Task: estimate the hybrid DFT (HSE06) result for high-pressure clinoenstatite (MgSiO3) (C2/c).
Answer: theoretical least direct gap 6.81 eV, density 3.27 g/cm³ and energy above competing phases 17 meV/atom
In experiments on MgSiO3 (enstatite, Pbca), the band gap is 8.8 eV (300 K, normal-incidence specular reflectance). In experiments on MgSiO3 (phase not stated), the density is 3.21 g/cm³ (293 K).

Q: What does hybrid DFT (HSE06) give for Sn3SiO4(PO4)2 (P1, no. 1)?
A: The theoretical least direct gap is 5.27 eV and the theoretical band gap with spin-orbit coupling is 5.11 eV.